Within PBE+U, Li2Cr3BiO8 (space group R-3m) is found to have a largest single-site spin moment (m_max) of 2.940 μB. SrYFe4O7 (space group C2) was studied in DFT-r2SCAN, where its largest single-site spin moment (m_max) equals 3.700 μB. Within LAK, CaNdZnTaO6 (space group F-43m) is found to have a largest single-site spin moment (m_max) of 2.949 μB. Ba2SmPaO6 (space group Fm-3m) was studied in DFT-r2SCAN, where its largest single-site spin moment (m_max) equals 4.941 μB.